Formula; Symmetry; System; Functional; Remark; Result; expt.
SrCaAuSb; F-43m; -; rSCAN; -; atomic volume 29 Å^3/atom; -
SnHgAg2Se3S; Cm; -; BEEF-vdW; -; ΔEf -0.2 eV per atom; -
Fe3InAl2; P4/mmm; -; PBEsol+SOC; -; magnetization M 0.7 μB/atom; -
Nb5HfC3N3; P3m1; -; MACE-MPA-0 (machine-learned potential); -; lowest optical phonon frequency at Γ (imaginary shown as negative) 77.03 cm-1; -
VW3C4; Cmm2; -; r2SCAN; -; "λ 0.425; electron mean free path λ (300 K) 6.856 nm"; -
Zr2Hf2Se3S2Te3; Pm; -; rVV10; -; "N(E) within ~0.4 eV of EF 0.216 states/eV per atom; highest phonon frequency at q = 0 for the cell used in the calculation 293.1 cm-1"; -
AlPdO2; P6_3/mmc; -; PBEsol; -; atomic volume 10 Å^3/atom; -
WMoNaCs3O8; P3m1; -1% biaxial strain in the (0001) plane; r2SCAN; -; "lattice parameter along the a axis 6.286 Å; unit cell dimension c 8.267 Å; ρ 4.869 g/cm³; average nearest-neighbour interatomic distance 2.092 Å; shortest bond length from Mo to its first coordination sphere 1.755 Å; largest Mo–ligand distance in the first coordination shell 1.778 Å"; -
2H-WSe2; -; +3% biaxial strain in the (0001) plane; HSE06; -; calculated VBM–CBM gap 1.1 eV; WSe2 (P63/mmc): band gap = 1.2 eV (n-type)
MgCd2S2Te; P3m1; -; r2SCAN; without LO-TO splitting; highest phonon wavenumber at q = 0 (without LO–TO splitting) 303 cm-1; -
LiSnBi; R-3m; -; HSE06; doubtful: it includes the strain energy of another functional's geometry; ΔEf -0.2 eV per atom; -
Sn3S4Se2; C2/m; -4.5% uniaxial strain along [010], other dimensions held; rVV10; -; "strain energy 18.64 meV atom⁻¹; uniaxial stress (tension positive) -5.651 GPa"; -
Sc2KRbS4; P-6m2; -; r2SCAN; -; static relative permittivity 13; -
GaNaFr2Cl5F; I4mm; -; r2SCAN; -; "ε∞ (isotropic average) 2.826; orientationally averaged refractive index in the long-wavelength limit 1.681; birefringence n∥ − n⊥ relative to the optic axis -0.022"; -
LaTeO3F; P-1; -0.5% uniaxial strain along [100]; r2SCAN; -; "lattice parameter along the a axis 4.610 Å; b lattice parameter 6.931 Å; unit cell dimension c 7.388 Å; ρ 4.759 g/cm³; average nearest-neighbour interatomic distance 2.026 Å; shortest bond length from Te to its first coordination sphere 1.847 Å"; -
InSc2Cu3O6; C2/m; -; HSE06; -; calculated VBM–CBM gap 3.2 eV; -